Computed values

Task: estimate the a mean-field microkinetic model on rev-vdW-DF2 (worse than guessing on published processes) result for thermal ALD of Ru on Ru(0001) from Ru(chd)(CO)3, then O2, then H2 (doses: 10 Pa for 2 s then 100 Pa for 10 s then 100 Pa for 10 s, with 5 s purges, chd: 1,3-cyclohexadiene) (remark: this model missed its lab check; the model has no sink for the precursor's carbon, so any that stays limits growth; by-products leave only because the model's crowding weakens their binding; self-limited growth).
Answer: net Ru growth per cycle (100 °C) 6.5 atoms/nm²